Simulation summary

With r²SCAN, we obtain for LaNaO4V (P4/nmm) (under uniaxial strain of -2.25% in the [001] direction) (remark: not the ground state) a largest spin moment on one atom of 0.766 μB, an energy relative to the unstrained cell of 1.825 meV/atom and a uniaxial stress, positive in tension of -2.054 GPa.
Calculations on Sr2MnO3 (Immm) (-1% uniaxial strain along [010]) with HSE (remark: doubtful: the k-mesh, or the interpolation on it, may be too coarse) yield a largest spin moment on one atom of 3.447 μB.
With GGA-PBEsol, we obtain for Ba2CoI6 (C2/m) a largest spin moment on one atom of 2.254 μB.
With PBE0, we obtain for cubic MnZrF6 (Fm-3m) (+1% biaxial strain in the (001) plane) a largest spin moment on one atom of 4.479 μB, an energy relative to the unstrained cell of 1.908 meV/atom and a mean in-plane stress, positive in tension of 1.685 GPa.